{"compound": "Zn-site-doped InGaZnO4 (R3m, Ge/(Ge + Zn) = 4 at.%, N_Ge = 4.9×10²⁰ cm⁻³)", "system": "crystalline, separate Ga and Zn layers, periodic dopants (q = 0), undoped r2SCAN cell, w/o SOC", "method": "r²SCAN", "remark": "not checked against measurements", "Fermi level referenced to the CBM in the charged, jellium-compensated undoped cell with as many conduction electrons [eV]": 1.140}
{"compound": "CdTe (F-43m) with Cl on 6.25% of the Te sites (9.0×10²⁰ cm⁻³)", "system": "periodic array of neutral dopants, at the undoped r2SCAN+rVV10 lattice, no spin-orbit coupling", "method": "LAK on r²SCAN geometries", "remark": "not checked against measurements; the sampled k-points may miss some valleys", "Fermi level referenced to the CBM in the charged, jellium-compensated undoped cell with as many conduction electrons [eV]": 1.094}
{"compound": "ZnO (P63mc) with I on 1.39% of the O sites (5.9×10²⁰ cm⁻³)", "system": "periodic array of neutral dopants, at the undoped r2SCAN lattice, no spin-orbit coupling", "method": "TASK on r²SCAN geometries", "remark": "not checked against measurements", "Fermi level referenced to the CBM in the charged, jellium-compensated undoped cell with as many conduction electrons [eV]": 0.793}
{"compound": "hexagonal InN (P63mc) in which Sn substitutes for 2.78% of the In (dopant concentration 8.9×10²⁰ cm⁻³)", "system": "periodic neutral impurities, r2SCAN lattice of the undoped host, spin-orbit coupling neglected", "method": "LAK on r²SCAN geometries", "remark": "not checked against measurements", "E_F − E_CBM [eV]": 1.521}